Formula; Space group; System; Method; Remark; Result
LaNi3Cu; Imma; -; GGA-PBEsol; -; DOS within ~0.4 eV of EF 0.878 states/eV per atom
hP12-tungsten diboride; P63/mmc; -; vdW-DF-cx; -; DOS within ~0.4 eV of EF 0.264 states/eV per atom
Ba2TaO4; I4/mmm; neutral oxygen vacancy (next to 1 Ta), 35-atom cell; r²SCAN; -; DOS within ~0.4 eV of EF 0.337 states/eV per atom
YCo2Si2; I4/mmm; germanium incorporated on the silicon sublattice, 10% Ge; GGA-PBEsol; -; DOS within ~0.4 eV of EF 0.605 states/eV per atom
Ba2YPdO6; Fm-3m; -; HSE06; doubtful: the average over energy may be far from the value at the Fermi level itself, and can even change the other way; DOS within ~0.4 eV of EF 0.737 states/eV per atom
Ca2ScPd4Ge3; P-4m2; antimony incorporated on the germanium sublattice (8-fold site), 16.7% Sb; GGA-PBEsol; -; DOS within ~0.4 eV of EF 0.547 states/eV per atom
Au12AgZn3; P4/mmm; neutral zinc-on-gold antisite defect (site 5 of 5), 32-atom cell; GGA-PBEsol; -; DOS within ~0.4 eV of EF 0.302 states/eV per atom
Cu2SnSeTe2; Cmc21; -; PBEsol+D3; -; DOS within ~0.4 eV of EF 0.302 states/eV per atom
ζ′-Au5Sn; -; lead incorporated on the tin sublattice, 1 in 4; OFR2; -; DOS within ~0.4 eV of EF 0.274 states/eV per atom
Fe7CoB4; Amm2; neutral cobalt-on-iron antisite defect (site 5 of 5), 36-atom cell; r2SCAN+rVV10; -; "DOS within ~0.4 eV of EF 0.498 states/eV per atom; degree of spin polarisation around EF -47.85 %; total magnetic moment per cell 51.69 μ_B; maximum site-projected spin moment 2.641 μ_B"
RuRh2NiAl4; P4mm; neutral Rh vacancy (8-fold site), 32-atom cell; rev-vdW-DF2; -; DOS within ~0.4 eV of EF 0.364 states/eV per atom
ThNiAl; P31m; -; r²SCAN; -; DOS within ~0.4 eV of EF 0.532 states/eV per atom
ordered Zr0.5Ti0.5N; I41/amd; neutral zirconium-on-titanium antisite defect, 32-atom cell; HSE06; -; DOS within ~0.4 eV of EF 0.338 states/eV per atom
Nb3Au2; I4/mmm; platinum incorporated on the niobium sublattice (next to 2 Au and 12 Nb), 1 in 15; r²SCAN; -; DOS within ~0.4 eV of EF 0.691 states/eV per atom
Ru3GaAl2; Cmmm; neutral Ga vacancy, 24-atom cell; GGA-PBEsol; -; DOS within ~0.4 eV of EF 0.934 states/eV per atom
Sr2MnNi3Ge4; C222; -; r²SCAN; -; "DOS within ~0.4 eV of EF 0.550 states/eV per atom; degree of spin polarisation around EF 3.88 %; maximum site-projected spin moment 3.730 μ_B"